First-principles data

With HSE06, we obtain for NaSi2O4(OH) (space group P1) a computed direct gap Eg^dir of 6.65 eV. Calculations on BaSr5O6 (space group P4/mmm) with HSE06 yield a computed direct gap Eg^dir of 3.68 eV. With HSE06, we obtain for Na4TeO5 (space group P-1) a computed direct gap Eg^dir of 4.17 eV. With r2SCAN+rVV10, we obtain for NaCaVO4 (space group Cmcm) a computed direct gap Eg^dir of 4.09 eV. Calculations on ThI2Br2 (space group I-4) with HSE06 yield a computed direct gap Eg^dir of 3.57 eV. With PBE, we obtain for Sr3SiO4I2 (space group C2/c) a computed direct gap Eg^dir of 3.79 eV. With PBE, we obtain for chromium oxyhydroxide (CrO(OH)) (space group P2_13) a computed direct gap Eg^dir of 1.64 eV. With HSE06, we obtain for CuAlGe2N4 (space group Pc) a computed direct gap Eg^dir of 2.46 eV.